amorphous Ta2O5 with 4.7 OH per nm², reaction C3H9OSi* + H2O → C3H10OSi + OH* at a full inhibitor layer of (dimethylamino)trimethylsilane (bound by SiMe3(NMe2) + H* → SiC3H9* + C2H7N; 3.9 per nm²), 1.27 nm² cell by r2SCAN+rVV10 (remark: one patch of a glass that a learned potential made; the slab has a lower form) -> length of the new O-Ta bond in the product 1.90 Å